compound, space group, case, method, remark, total energy minus that of the R3 configuration in which 100% of pairs are unlike [meV atom⁻¹]
NiGaSi2O6, R3, "R3 site ordering, fraction of unlike pairs = 46%", RPA@r²SCAN, doubtful: a label or description may not fit the structure that was computed, -84.85
NaLiTa2O6, R3, "R3 site ordering, fraction of unlike pairs = 50%", DFT-PBEsol, -, 143.6
NaLu2NbO6, R3, "R3 site ordering, fraction of unlike pairs = 12%", DFT-r2SCAN, -, 134.9
ZnAl2SnO6, R3, "R3 site ordering, fraction of unlike pairs = 23%", DFT-r2SCAN, -, 37.10
KScBi2O6, R3, "R3 site ordering, fraction of unlike pairs = 38%", SevenNet-l3i5 (machine-learned potential), -, 2.553
Al2PbZrO6, R3, "R3 site ordering, fraction of unlike pairs = 54%", SevenNet-l3i5 (machine-learned potential), -, 8.853
Mg2YAsO6, R3, "R3 site ordering, fraction of unlike pairs = 23%", DFT-HSE06, -, 6.304
CdCr2VO6, R3, "R3 site ordering, fraction of unlike pairs = 12%", r²SCAN+rVV10, doubtful: it includes the strain energy of another functional's geometry, 5.084
SnZnGe2O6, R3, "R3 site ordering, fraction of unlike pairs = 29%", GAM, doubtful: it includes the strain energy of another functional's geometry, -64.36
Mg2LaBiO6, R3, "R3 site ordering, fraction of unlike pairs = 62%", MACE-MPA-0 (machine-learned potential), -, 48.62